DFT results

compound, symmetry, system, method, remark, result
hexagonal BN, -, "Be dopant on a B site neighboring a N-on-B antisite, at the measured lattice, charge 0, spin 1/2, about Cs symmetry, nucleus: N with 1 N at 1.40 Å and 2 B at 1.46 to 1.51 Å, 1.4 Å from the atom with the most spin", r2SCAN on HSE06 geometries, in a test radical the isotropic part was over 25% off the all-electron value, isotropic part of the nitrogen-14 hyperfine tensor 1.45 MHz; axial part b of the ¹⁴N hyperfine interaction (A∥ = a_iso + 2b) 5.01 MHz
wurtzite GaN, #186, "K dopant on a Ga site, charge 0, spin 1, about Cs symmetry, nucleus: N with 4 Ga at 1.92 to 1.96 Å, 2.84 Å from the atom with the most spin, mean of 2 alike", DD-PBE0 on HSE06 geometries, -, isotropic part of the nitrogen-14 hyperfine tensor 1.96 MHz; axial part b of the ¹⁴N hyperfine interaction (A∥ = a_iso + 2b) 1.29 MHz; ¹⁴N quadrupole coupling constant e²qQ/h -0.18 MHz; spin-up minus spin-down electron count in the atom's Voronoi cell 0.044 electrons
w-AlN, -, "Zn dopant on an Al site neighboring a Zn dopant on an Al site, charge -1, spin 1/2, about Cs symmetry, nucleus: N with 2 Al at 1.86 Å and 2 Zn at 2.03 to 2.10 Å, with the most spin", r2SCAN on HSE06 geometries, in a test radical the isotropic part was over 25% off the all-electron value, isotropic part of the nitrogen-14 hyperfine tensor 30.5 MHz; axial part b of the ¹⁴N hyperfine interaction (A∥ = a_iso + 2b) 24.9 MHz
β-Si3N4, -, "Hf dopant on a Si site neighboring an O dopant on a N site, charge 0, spin 1/2, on the N site with 3 Si at a mean 1.73 Å, about Cs symmetry, nucleus: N with 3 Si at 1.73 to 1.75 Å, 3.21 Å from the atom with the most spin", HSE06 hybrid DFT, this charge is never the stable one, isotropic part of the nitrogen-14 hyperfine tensor 20.0 MHz; axial part b of the ¹⁴N hyperfine interaction (A∥ = a_iso + 2b) 1.20 MHz; ¹⁴N quadrupole coupling constant e²qQ/h -2.18 MHz; asymmetry of the EFG tensor 0.25; spin-up minus spin-down electron count in the atom's Voronoi cell 0.044 electrons; integrated s spin density inside the atomic PAW sphere 0.006 electrons